Calculated properties

Q: What does r²SCAN give for NiMnS2 [P3m1]?
A: The net magnetic moment is 0.75 μB per atom.

Q: What does r2SCAN+U+rVV10 give for Mn3Cl5 [P-3m1]?
A: The net magnetic moment is 0.00 μB per atom.

Task: estimate the r2SCAN+rVV10 result for RbTlSe2 [I4/mcm].
Answer: net magnetic moment 0.00 μB per atom

Task: estimate the r2SCAN+rVV10 result for Na2CdCl4 [I-42d].
Answer: net magnetic moment 0.00 μB per atom

Task: estimate the r2SCAN+rVV10 result for ordered Ba₀.₅Ca₀.₅Cl₂ [Pmc2₁].
Answer: net magnetic moment 0.00 μB per atom

Task: estimate the r²SCAN result for Cu₃NiO₄ [P1̄].
Answer: net magnetic moment 0.12 μB per atom

Task: estimate the PBE0 result for melilite-type Sr₂MgGe₂O₇.
Answer: net magnetic moment 0.00 μB per atom

Task: estimate the r²SCAN result for CaC2 [P3121].
Answer: net magnetic moment 0.00 μB per atom

Task: estimate the r²SCAN result for NaTl₂VS₄ [I4̄2m].
Answer: net magnetic moment 0.00 μB per atom

Q: What does r²SCAN give for Sr₂Cr₃As₂O₂ [I4/mmm]?
A: The net magnetic moment is 0.00 μB per atom.

Task: estimate the r²SCAN result for K₂ZnMnF₆ [Fm3̄m].
Answer: net magnetic moment 0.00 μB per atom

Q: What does PBE0 give for ZnSnF₆ [R3̄]?
A: The net magnetic moment is 0.00 μB per atom.

Q: What does r²SCAN give for YBiCl₆ [P6̄]?
A: The net magnetic moment is 0.00 μB per atom.

Task: estimate the r²SCAN result for NaSbSe₂ [P2₁/c].
Answer: net magnetic moment 0.00 μB per atom

Task: estimate the r2SCAN+D4 result for GaSe₂S₄Cl₃ [P1̄].
Answer: net magnetic moment 0.00 μB per atom

Q: What does r²SCAN give for CsSnIO₆ [Imma]?
A: The net magnetic moment is 0.00 μB per atom.

Q: What does GGA-PBE give for Ag₃VO₄ [C2/c]?
A: The net magnetic moment is 0.00 μB per atom.

Task: estimate the r²SCAN result for HfRuSi [P-62m].
Answer: net magnetic moment 0.00 μB per atom

Q: What does r2SCAN+rVV10 give for NaCrTiO₄ [P2₁/m]?
A: The net magnetic moment is 0.00 μB per atom.

Task: estimate the PBE+U result for LaAc₃Fe₄O₁₂ [Pm].
Answer: net magnetic moment 0.00 μB per atom

Task: estimate the r2SCAN+rVV10 result for KSnBr₅ [R32].
Answer: net magnetic moment 0.00 μB per atom

Task: estimate the r2SCAN+U result for CuMn₂F₆ [C2/m].
Answer: net magnetic moment 1.00 μB per atom

Task: estimate the r²SCAN result for CoS [Cccm].
Answer: net magnetic moment 0.00 μB per atom

Q: What does r²SCAN give for Ca₂Cu₃O₄Cl₂ [I4/mmm]?
A: The net magnetic moment is 0.00 μB per atom.

Q: What does r²SCAN give for K₅Ni₂Sn₇As₆ [P3m1]?
A: The net magnetic moment is 0.00 μB per atom.

Q: What does r²SCAN give for CaIr₄Zn₂Ge₂ [I4/mmm]?
A: The net magnetic moment is 0.00 μB per atom.

Q: What does GGA-PBE give for RbTaF6 [Fm-3m]?
A: The net magnetic moment is 0.00 μB per atom.

Q: What does r2SCAN+rVV10 give for NaO₃ [Imm2]?
A: The net magnetic moment is 0.00 μB per atom.

Q: What does r²SCAN give for TlU₂O₆ [Cmme]?
A: The net magnetic moment is 0.11 μB per atom.

Task: estimate the HSEsol result for MgInPTe [R3m].
Answer: net magnetic moment 0.00 μB per atom

Task: estimate the r²SCAN result for Hf₂TcFe [Fm3̄m].
Answer: net magnetic moment 0.00 μB per atom

Q: What does r²SCAN give for K₁₀Cu₃O₇ [P1]?
A: The net magnetic moment is 0.05 μB per atom.